First-principles data

Calculations on the homogeneous gas reaction in which RhCl3 oxidatively adds Si2H6 to afford Rh(SiH3)2Cl3 with ωB97M-V//ωB97X-D3(BJ) yield an Eckart tunnelling factor for the highest-energy transition state of the triplet pathway at 100 °C of 1, an Eckart tunnelling factor for the highest-energy transition state of the triplet pathway at 200 °C of 1, an Eckart tunnelling factor for the highest-energy transition state of the triplet pathway at 300 °C of 1 and an Eckart tunnelling factor for the highest-energy transition state of the triplet pathway at 400 °C of 1.
With ωB97M-V//ωB97X-D3(BJ), we obtain for the gas-phase oxidative addition Rh(EtCp)(CO) + HF → RhH(EtCp)F(CO) an Eckart tunnelling correction κ for the highest-energy TS at 100 °C of 2.1, an Eckart tunnelling correction κ for the highest-energy TS at 200 °C of 1.6, an Eckart tunnelling correction κ for the highest-energy TS at 300 °C of 1.4 and an Eckart tunnelling correction κ for the highest-energy TS at 400 °C of 1.3.
Calculations on the gas-phase abstraction Cu(dmap)2 + OH → Cu(CH3N(CH3)CHCH(CH3)O)(dmap) + H2O (dmap: 1-dimethylamino-2-propoxide) with ωB97M-V//ωB97X-D3(BJ) (remark: spin-contaminated) yield an Eckart tunnelling correction κ for the highest-energy TS at 100 °C of 1, an Eckart tunnelling correction κ for the highest-energy TS at 200 °C of 1, an Eckart tunnelling correction κ for the highest-energy TS at 300 °C of 1 and an Eckart tunnelling correction κ for the highest-energy TS at 400 °C of 1.
Calculations on the gas-phase ligand exchange Cu(acac)2 + Al(CH3)3 → Cu(acac)(CH3) + Al(acac)(CH3)2 (acac: acetylacetonate) with ωB97M-V//ωB97X-D3(BJ) yield an Eckart tunnelling correction κ for the highest-energy TS at 100 °C of 1, an Eckart tunnelling correction κ for the highest-energy TS at 200 °C of 1, an Eckart tunnelling correction κ for the highest-energy TS at 300 °C of 1 and an Eckart tunnelling correction κ for the highest-energy TS at 400 °C of 1.
Calculations on the gas-phase oxidative addition Rh(EtCp) + HF → RhH(EtCp)F with ωB97M-V//ωB97X-D3(BJ) yield an Eckart-barrier tunneling enhancement factor at the highest saddle point of the singlet route at 100 °C of 1.6, an Eckart-barrier tunneling enhancement factor at the highest saddle point of the singlet route at 200 °C of 1.4, an Eckart-barrier tunneling enhancement factor at the highest saddle point of the singlet route at 300 °C of 1.2 and an Eckart-barrier tunneling enhancement factor at the highest saddle point of the singlet route at 400 °C of 1.2.
Calculations on the gas-phase ligand exchange SiH2I2 + TiCl4 → SiHClI2 + TiHCl3 with ωB97M-V//ωB97X-D3(BJ) yield an Eckart tunnelling correction κ for the highest-energy TS at 100 °C of 1, an Eckart tunnelling correction κ for the highest-energy TS at 200 °C of 1, an Eckart tunnelling correction κ for the highest-energy TS at 300 °C of 1 and an Eckart tunnelling correction κ for the highest-energy TS at 400 °C of 1.
With ωB97M-V//ωB97X-D3(BJ), we obtain for the gas-phase protolysis NbH3Cp2 + HI → NbH2Cp2I + H2 an Eckart tunnelling correction κ for the highest-energy TS at 100 °C of 1.1, an Eckart tunnelling correction κ for the highest-energy TS at 200 °C of 1.1, an Eckart tunnelling correction κ for the highest-energy TS at 300 °C of 1.1 and an Eckart tunnelling correction κ for the highest-energy TS at 400 °C of 1.
Calculations on the gas-phase ligand exchange Ru(CH3)Cp(CO)2 + AlCl3 → Ru(CH3)Cl(CO)2 + AlCpCl2 with ωB97M-V//ωB97X-D3(BJ) yield an Eckart tunnelling correction κ for the highest-energy TS at 100 °C of 1, an Eckart tunnelling correction κ for the highest-energy TS at 200 °C of 1, an Eckart tunnelling correction κ for the highest-energy TS at 300 °C of 1 and an Eckart tunnelling correction κ for the highest-energy TS at 400 °C of 1.
With ωB97M-V//ωB97X-D3(BJ), we obtain for the gas-phase abstraction VCl4 + CH3 → VCl3 + CH3Cl an Eckart tunnelling correction κ for the highest-energy TS at 100 °C of 1.2, an Eckart tunnelling correction κ for the highest-energy TS at 200 °C of 1.1, an Eckart tunnelling correction κ for the highest-energy TS at 300 °C of 1.1 and an Eckart tunnelling correction κ for the highest-energy TS at 400 °C of 1.1.
With ωB97M-V//ωB97X-D3(BJ), we obtain for the homogeneous gas reaction MoBr4 + SiF2 → Mo(SiBrF2)Br3 (bond insertion) an Eckart tunnelling correction κ for the highest-energy TS at 100 °C of 1, an Eckart tunnelling correction κ for the highest-energy TS at 200 °C of 1, an Eckart tunnelling correction κ for the highest-energy TS at 300 °C of 1 and an Eckart tunnelling correction κ for the highest-energy TS at 400 °C of 1.
Calculations on the gas-phase addition Mo((CH3)3CN)2Cl2 + NH3 → Mo((CH3)3CNH)((CH3)3CN)(NH2)Cl2 with ωB97M-V//ωB97X-D3(BJ) yield an Eckart tunnelling correction κ for the highest-energy TS at 100 °C of 6.4, an Eckart tunnelling correction κ for the highest-energy TS at 200 °C of 2.8, an Eckart tunnelling correction κ for the highest-energy TS at 300 °C of 2 and an Eckart tunnelling correction κ for the highest-energy TS at 400 °C of 1.6.
Calculations on the vapor-phase conversion of TaF5 and BBr3 into TaBrF4 and BBr2F by exchange of ligands with ωB97M-V//ωB97X-D3(BJ) yield an Eckart tunnelling correction κ for the highest-energy TS at 100 °C of 1, an Eckart tunnelling correction κ for the highest-energy TS at 200 °C of 1, an Eckart tunnelling correction κ for the highest-energy TS at 300 °C of 1 and an Eckart tunnelling correction κ for the highest-energy TS at 400 °C of 1.
With ωB97M-V//ωB97X-D3(BJ), we obtain for the gas-phase OA reaction Rh(C2H4)2(acac) + SiH2Cl2 ⟶ RhH(SiHCl2)(C2H4)2(acac) (acac: acetylacetonate) an Eckart tunnelling correction κ for the highest-energy TS at 100 °C of 1, an Eckart tunnelling correction κ for the highest-energy TS at 200 °C of 1, an Eckart tunnelling correction κ for the highest-energy TS at 300 °C of 1 and an Eckart tunnelling correction κ for the highest-energy TS at 400 °C of 1.
Calculations on the gas-phase oxidative addition Rh(CH2CHCH2)(CO)2 + PH3 → RhH(CH2CHCH2)(PH2)(CO)2 with ωB97M-V//ωB97X-D3(BJ) yield an Eckart tunnelling correction κ for the highest-energy TS at 100 °C of 1, an Eckart tunnelling correction κ for the highest-energy TS at 200 °C of 1, an Eckart tunnelling correction κ for the highest-energy TS at 300 °C of 1 and an Eckart tunnelling correction κ for the highest-energy TS at 400 °C of 1.
With ωB97M-V//ωB97X-D3(BJ), we obtain for the gas-phase oxidative addition Ir(CH2CHCH2)(CO)2 + CH3CH2I → Ir(CH2CHCH2)(C2H5)I(CO)2 an Eckart tunnelling correction κ for the highest-energy TS at 100 °C of 1.2, an Eckart tunnelling correction κ for the highest-energy TS at 200 °C of 1.1, an Eckart tunnelling correction κ for the highest-energy TS at 300 °C of 1.1 and an Eckart tunnelling correction κ for the highest-energy TS at 400 °C of 1.
With ωB97M-V//ωB97X-D3(BJ), we obtain for the gas-phase protolysis MoHCp2I + HI → MoCp2I2 + H2 an Eckart tunnelling correction κ for the highest-energy TS at 100 °C of 1.1, an Eckart tunnelling correction κ for the highest-energy TS at 200 °C of 1.1, an Eckart tunnelling correction κ for the highest-energy TS at 300 °C of 1.1 and an Eckart tunnelling correction κ for the highest-energy TS at 400 °C of 1.